Formula, Symmetry, Case, Theory, Remark, Surface energy [J/m²], expt.
Ba5Se4Te, Immm, "(100) surface, 9.4 Å film", hybrid DFT (HSE06), -, 0.59, -
YNi4ZnSn2(11-20), #166, 6.3 Å film, hybrid DFT (HSE06), doubtful: it includes the strain energy of another functional's geometry, 1.37, -
MgRuCoGe(110), #216, 18.8 Å film, DFT (r2SCAN), -, 1.72, -
RhPdO2 delafossite(10-10), -, 3.5 Å film, DFT (PBEsol), -, 1.28, -
NbPd2(100), #139, 6.7 Å film, hybrid DFT (HSE06), doubtful: it includes the strain energy of another functional's geometry, 2.54, -
Ta2C, P-31m, "(10-10) surface, 7.8 Å film", hybrid DFT (HSE06), doubtful: it includes the strain energy of another functional's geometry, 3.61, -
La3Pd2Sn4(010), #12, 9.4 Å film, DFT (r2SCAN), -, 0.98, -
NbCo2B2(010), #36, 19.0 Å film, DFT (PBEsol), -, 3.47, -
Al2GeTe, I-42d, "(110) surface, 6.3 Å film", hybrid DFT (HSE06), -, 0.68, -
SrCuSeF(100), #129, 4.0 Å film, DFT (r2SCAN), -, 0.60, -
stishovite (SiO2), #136, "(100)-oriented surface, 8.4 Å film", MACE-MPA-0 (machine-learned potential), -, 0.98, "SiO2 (amorphous): mean surface energy 0.259 J/m² (296 K, surface enthalpy, dried precipitated silica gel, heat of solution calorimetry)"
fcc Ag(311), -, 4.9 Å film, mBEEF, doubtful: it includes the strain energy of another functional's geometry, 0.80, Ag (Fm-3m): mean surface energy 1.14 J/m² (crystal-vapour)